Calculated properties

substitutional Mo–S vacancy complex, with Mo at the W site, in freestanding monolayer 2H-WS2
functional: HSE
remark: not checked against measurements
binding energy Eb for neutral pair from neutral constituents (> 0 is attractive): 0.00 eV